Simulation summary

Calculations on tetragonal tantalum vanadium sulfide (TaVS5) [I4mm, #107] with GGA-PBE yield a volume of 32 Å³/atom.
Calculations on Al2ZrO5 [Cmcm] (+2% biaxial strain in the (001) plane) with PET-OMat-S (machine-learned potential) yield a volume of 12 Å³/atom.